Simulation summary

According to DFT (r2SCAN), intermetallic MgZr₂In (I4/mmm, no. 139) has a lattice constant a of 4.427 Å, a lattice constant c of 8.910 Å, a density of 6.117 g/cm³, a mean distance to the nearest neighbour of 3.130 Å and a shortest distance between two atoms of 3.130 Å.
According to DFT (LDA), a (001) film of intermetallic Ba₂Sr₂Zn (~13 Å thick, indexed on the ordered crystal's axes, outermost Sr replaced by La) has a work function of 2.98 eV.
At the rev-vdW-DF2 level, a Ti atom occupying a Zr lattice site in zirconium cobalt silicide (ZrCoSi) (Pnma, no. 62) (1 out of 8) shows a density of states within about 0.4 eV of the Fermi level of 0.717 states/eV per atom.
At the DFT (PBEsol) level, the (101̄0) intermetallic Hf₃PdNi₂Al₃ surface (P6̄2m, no. 189) (thickness t = 6.0 Å) shows a calculated band gap of 0.00 eV.
According to rMS-RPBEl, SrZnGa2Sn (Imm2) (remark: doubtful: it includes the strain energy of another functional's geometry) has a formation energy of -0.38 eV per atom.
At the DFT (r2SCAN) level, a neutral Fe-on-Mo antisite in potassium iron molybdenum oxide (KFeMo₂O₈) (P3̄, no. 147) (supercell size: 36 atoms) shows a net spin moment of the cell of 17 μB and a largest spin moment on one atom of 4.019 μB.
At the DFT (r2SCAN) level, the (100) intermetallic HfZrAg surface (P4/nmm, no. 129) (thickness t = 7.7 Å) shows a surface energy of 1.75 J/m².
According to MACE-MPA-0 (machine-learned potential), Sr5Sb4O15 (P-3m1) has a shear modulus (Hill average) of 27.36 GPa, a Young's modulus (Hill average) of 75.43 GPa, an elastic constant C11 of 202.7 GPa, an elastic constant C12 of 76.03 GPa, an elastic constant C13 of 54.89 GPa and an elastic constant C33 of 163.1 GPa.